Computed values

Compound, Symmetry, Method, Result
ordered HfSe1.5S0.5, P-3m1, r2SCAN+rVV10, mh (∥ ab) 0.61 mₑ; hole effective mass along c 0.39 mₑ
WTi2MgPb4O12, I4/mmm, r2SCAN, mh (∥ ab) 0.54 mₑ; hole effective mass along c 0.47 mₑ
YRb3F7, Cm, r2SCAN, "m*h,b 6.8 mₑ"
ZrSeS2, P2_1/m, r2SCAN+rVV10, "m*h,b 0.19 mₑ; hole eff. mass (4° from a) 1.9 mₑ; hole effective mass at 4° from the c* axis 5.2 mₑ"
Sr3In2As4, Pnnm, r2SCAN+rVV10, "hole effective mass along c 0.33 mₑ; m*h,b 0.60 mₑ; mh* along a 0.80 mₑ"
Pt4TiHf2Sb4, I-42m, r2SCAN, mh (∥ ab) 0.30 mₑ
MnP2O7, P-1, r2SCAN+U, hole effective mass along a direction 9° from [011] 3.3 mₑ; hole effective mass mh* at 13° from the (100) normal 6.9 mₑ
CoSO4, Pmn2_1, r2SCAN+U, "mh* along a 3.3 mₑ; hole effective mass along c 3.8 mₑ; m*h,b 8.7 mₑ"
MnBaF5, P2_12_12_1, r2SCAN+U, "m*h,b 4.7 mₑ; mh* along a 4.9 mₑ; hole effective mass along c 5.6 mₑ"
C13H13FO4, P2_1, r2SCAN+rVV10, "m*h,b 30 mₑ; hole effective mass mh* at 18° from the (100) normal 35 mₑ"
CuEr2KS4, Cmcm, r2SCAN, "mh* along a 0.42 mₑ; hole effective mass along c 1.4 mₑ; m*h,b 5.1 mₑ"
C13H3BBr6F2N2S, P-1, r2SCAN+rVV10, mh* (22° from b*) 2.2 mₑ; hole effective mass along a direction 14° from [10−1] 3.9 mₑ; hole effective mass along a direction 18° from [101] 48 mₑ